Simulation summary

Within HSE06@PBE, a sheet of Hg2Sb2Se5S (remark: doubtful) is found to have an ionization potential of 6.06 eV.
Within LDA, a 2D sheet of Ta2Te (P4/nmm, no. 129) (1L) (remark: doubtful: it includes the strain energy of another functional's geometry) is found to have a formation energy of -0.17 eV per atom.